Computed values

DFT (r2SCAN) predicts that Pt2Ge5 in #15 has an E_form of -0.18 eV per atom.

r²SCAN+rVV10 predicts that V2O5·3H2O in #5 has a modulus of rigidity of 17 GPa and a modulus of elasticity of 44 GPa.

RPBE predicts that the (100) surface of Mg2FeTi3N6 in Imma (slab: large) (remark: relaxed again into space group C2/m) has a hydrogen adsorption energy calculated with the RPBE functional of -0.58 eV, an adsorption energy of OH calculated with the RPBE functional of -0.19 eV and a RPBE ΔΔE_ads (H − OH) of -0.39 eV.

DFT (r2SCAN) predicts that the (1 0 1) surface plane of double perovskite LiSr2OsO6 has an electron work function of 3.63 eV.